Simulation summary

SiO2(101) (α-cristobalite, single SiOH: 4.9 nm⁻²), O atom (in C3H9O5Si; bonded to O and C) of the adsorbed product of the step O-SiMe(OMe)2* + O3 → O-Si(OMe)2(OOOMe)* (earlier: SiMe(OMe)3 binds at O-H and loses OMe as MeOH), 0.61 nm⁻² coverage by r2SCAN ΔSCF on r2SCAN+rVV10 geometries (remark: not checked against measurements; the product may have lower forms) => O 1s XPS shift, initial-state part (ref. O bonded to O in O3 gas) -0.45 eV
bare hexagonal La2O3(0001), surface O atom (bonded to O and 3 La; 1.4 Å below the adsorbate-free surface's top heavy atom) beside reacted SF6 (split into F4S (on La) and 2 × F (on La)), coverage 0.83 per nm² by r2SCAN ΔSCF on r2SCAN+rVV10 geometries (remark: its lab check passed, but had no case like this; the substrate's O line converged slowly; other products may be lower) => O 1s XPS shift due to initial-state effects, measured from the substrate's own peak 2.61 eV